[r2SCAN] β-Ga2O3 (C2/m), C on O's site, on the O site with 3 Ga neighbours at a mean 1.87 Å, net spin 0 μB at charge +2 and 1 μB at charge +1, in a metastable form at charge +2 (remark: one charge is never the lowest (negative U); a lower electronic state was found; the host also self-traps holes; such energies were too low in their lab check): vertical photoionization energy (hole release from charge +2) = 2.00 eV
[RPBE//r2SCAN+rVV10] Cl-adsorbed Ge(100) (θ = 1.6 Cl/nm², clean starting surface: p(2×2), buckled dimers), periodic surface cell, 1.28 nm² in area (remark: r2SCAN+rVV10 missed its lab check on level shifts): shift of the vacuum level from the unmodified surface (against the potential deep in the slab) = 0.53 eV
[r2SCAN] F on O's site in amorphous In-Zn oxide (In:Zn = 1:2), at an O site originally bonded to Zn at 1.86 Å, Zn at 1.90 Å, Zn at 1.90 Å (remark: a learned potential made the glass; not checked against measurements; one site in one model): reaction energy of filling the O vacancy (negative if favourable) (from ½F2, charge 0 when empty and +1 when filled, Fermi level at the conduction band minimum) = -4.53 eV, reaction energy of filling the O vacancy (negative if favourable) (from ½F2, charge +2 when empty and +1 when filled, Fermi level at the conduction band minimum) = -4.53 eV
[r2SCAN-D4//ωB97X-D3(BJ)] gas-phase dissociation FeCpH(CO) → FeCp(CO) + H (remark: not checked against measurements): bond dissociation energy at 0 K = 2.38 eV
[HSE06] monoclinic ZrO2 (P21/c), Ti on Zr's site, charge +1, spin 1/2, about C1 symmetry, nucleus: O with 1 Ti at 1.86 Å and 2 Zr at 2.19 to 2.24 Å, 2.61 Å from the atom with the most spin (remark: a lower, rearranged state exists): principal ¹⁷O hyperfine value (smallest in size) = -0.08 MHz, principal ¹⁷O hyperfine value (middle in size) = -0.85 MHz, principal ¹⁷O hyperfine value (largest in size) = -40.2 MHz, core-polarization part of the isotropic ¹⁷O hyperfine coupling = 11.5 MHz
[r2SCAN on r2SCAN+rVV10 geometries] Ir(111), with a quarter layer of O in fcc hollows (2×2), surface O atom (bonded to 3 Ir, and to Hf of the adsorbate; 0.1 Å above the adsorbate-free surface's top heavy atom) beside intact adsorbed Hf(NMe2)4, coverage 0.98 per nm²: Bader charge of O (ground state) = -0.98 e, Bader charge of O (with the core hole, counting its charge) = -0.71 e
[r2SCAN+rVV10] polar orthorhombic (Pca21) Hf0.5Zr0.5O2 with Mg on 3.12% of the cation sites and compensating vacancies on 1.56% of the O sites, (001) film at 0% biaxial strain, one quasi-random Zr16Hf15MgO63 cell, single domain, axis 1 the long one and 3 along the polarization as counted from fluorite (remark: not checked against measurements): piezoelectric constant e33 = -1.34 C/m², piezoelectric constant e31 = -1.40 C/m², piezoelectric constant e32 = -1.58 C/m², piezoelectric constant e15 = -0.22 C/m², piezoelectric constant e24 = 0.67 C/m²
[HSE06 on r2SCAN geometries] cubic InP (F-43m), relaxed [100] tensile loading at a fixed hydrostatic pressure of 8 GPa, with the pressurized crystal as the stress and strain reference (remark: past the first instability in r2SCAN; on a coarse k-mesh that may miss the band edges): band gap (at r2SCAN's highest stress) = 0.00 eV
[r2SCAN+rVV10] Pt(001)/P4mm-PbTiO3(001)/Pt(001) junction in short circuit, 13 cation planes thick, ending in TiO2, fcc Pt strained to fit the film, abrupt single-domain model, planes counted from the interface that the polarization points away from (remark: not checked against measurements): out-of-plane polar cation-anion offset in cation plane 13 = 0.38 Å
[r2SCAN+rVV10] lanthanum-doped wurtzite Al0.75Sc0.25N (4.17% of cation sites), relaxed lattice parameters and positions (zero stress), one Al34Sc12La2N48 SQS, no configurational averaging (remark: this method missed its lab check): electromechanical coupling kt² = 12.7 %
[scalar-relativistic r2SCAN] isolated Mn⁰–Cs⁰ atom pair, state: lowest found, ratio: interaction energy / unscreened nuclear repulsion energy (remark: not checked against measurements): screening function (0.7 Å apart) = 0.0232, screening function (0.8 Å apart) = 0.0166, screening function (0.9 Å apart) = 0.0118, screening function (1 Å apart) = 0.00820, screening function (1.1 Å apart) = 0.00585, screening function (1.2 Å apart) = 0.00426
[rev-vdW-DF2] CH3C(CH3)NC adsorbate on the Ni/Si-terminated NiSi(111) facet (remark: this method missed its lab check): formation energy (against CH4(g), NH3(g) and H2(g)) = 3.63 eV